Computed values

formula  symmetry  case  functional  remark  result
AlN  P63mc  Ti on Al's site at the threading edge (a-type) dislocation, Burgers vector 1/3⟨11-20⟩, line along [0001], glide plane (1-100), core structure: 4 ring, one defect per 10.0 Å of line  HSE06 on r²SCAN geometries  the same calculation in r2SCAN missed its lab check in Si; the clean core has a lower form, which was corrected for  binding energy to the dislocation (positive = attractive) for a mid-gap Fermi level, charge state 0 at the core and +1 in the bulk 1.26 eV; E_b to the dislocation (q = +1, E_b > 0 attractive) 0.96 eV; E_b to the dislocation (q = 0, E_b > 0 attractive) 2.00 eV
Si  Fd-3m, cubic  hafnium interstitial at the 90° Shockley partial, Burgers vector 1/6⟨112⟩, line along ⟨110⟩, glide plane (111), core structure: glide set, with the single-period reconstruction, one defect per 15.4 Å of line  HSE06 on r²SCAN geometries  the same calculation in r2SCAN missed its lab check; the clean core has a lower form, which was corrected for  binding energy to the dislocation (positive = attractive) at a Fermi level 0.1 eV above the VBM 1.41 eV; binding energy to the dislocation (positive = attractive) at a Fermi level 0.98 eV above the VBM 1.65 eV